Computed values

According to r2SCAN, the neutral point defect O_i in MnP-type platinum silicide (32-atom host supercell) has an average DOS within approximately ±0.4 eV of the Fermi level of 0.197 states/eV per atom.
At the PBEsol level, Se substituting for N (next to 6 Ti) in Hf2Ti3N5 (space group Immm) (20% Se) shows an average DOS within approximately ±0.4 eV of the Fermi level of 0.523 states/eV per atom.
According to TPSS, MoW2N3 (space group P31c, #159) has an average DOS within approximately ±0.4 eV of the Fermi level of 0.551 states/eV per atom.
At the LAK level, antiperovskite Ca3GeN shows an average DOS within approximately ±0.4 eV of the Fermi level of 0.637 states/eV per atom.